Simulation summary

## Sr2PdO3 (Immm), +0.75% biaxial strain in the (100) plane
MACE-MPA-0 (machine-learned potential) results
energy relative to the unstrained structure: 1.345 meV atom⁻¹
mean in-plane normal stress in the tension-positive convention: 1.816 GPa